Simulation summary

tetragonal perovskite TiBaO3, tin incorporated on the barium sublattice (SnBa); r2SCAN (remark: the perfect host is probably unstable at 0 K); shortest Sn–O bond length, q = +2 2.07 Å; tin displacement from the lattice site in the +2 charge state 0.88 Å; shortest Sn–O bond length, q = +1 2.13 Å; tin displacement from the lattice site in the +1 charge state 0.78 Å
zircon-type HfSiO4, tin incorporated on the hafnium sublattice (SnHf); r2SCAN; shortest Sn–O bond length, q = -2 2.29 Å; tin displacement from the lattice site in the -2 charge state 0.00 Å
ferroelectric orthorhombic HfO2, tin incorporated on the hafnium sublattice (SnHf); DD-RSH-CAM (remark: this charge state isn't settled); shortest Sn–O bond length, q = +2 1.99 Å; tin displacement from the lattice site in the +2 charge state 0.18 Å; shortest Sn–O bond length, q = 0 2.01 Å; tin displacement from the lattice site in the 0 charge state 0.07 Å; shortest Sn–O bond length, q = -2 2.15 Å; tin displacement from the lattice site in the -2 charge state 0.16 Å
GaInZnO4 in R3m, tin incorporated on the gallium sublattice (SnGa); DD-RSH-CAM; shortest Sn–O bond length, q = +1 1.97 Å; tin displacement from the lattice site in the +1 charge state 0.01 Å
YAG (Y3Al5O12) in Ia-3d, Sn on Y's site; DD-RSH-CAM; shortest Sn–O bond length, q = +1 2.12 Å; tin displacement from the lattice site in the +1 charge state 0.01 Å; shortest Sn–O bond length, q = -1 2.43 Å; tin displacement from the lattice site in the -1 charge state 0.01 Å
baddeleyite (ZrO2), tin incorporated on the zirconium sublattice (SnZr); DD-RSH-CAM (remark: this charge state isn't settled); shortest Sn–O bond length, q = +2 2.01 Å; tin displacement from the lattice site in the +2 charge state 0.24 Å; shortest Sn–O bond length, q = 0 2.03 Å; tin displacement from the lattice site in the 0 charge state 0.06 Å; shortest Sn–O bond length, q = -2 2.14 Å; tin displacement from the lattice site in the -2 charge state 0.16 Å